DFT results

| formula | system | method | remark | bond length Mo-H [Å] | shortest bond length Mo-Mo [Å] | longest bond length Mo-Mo [Å] | bond length Mo-Si (to the adsorbate) [Å] |
|---|---|---|---|---|---|---|---|
| clean Mo(110) surface | surface Mo atom (bonded to H and 10 Mo, and to Si of the adsorbate; level with the adsorbate-free surface's top heavy atom; one of 2 alike) beside intact adsorbed SiH3, coverage 0.89 per nm² | r2SCAN+rVV10 | at best metastable, as a reacted form is lower | 1.84 | 2.71 | 3.16 | 2.52 |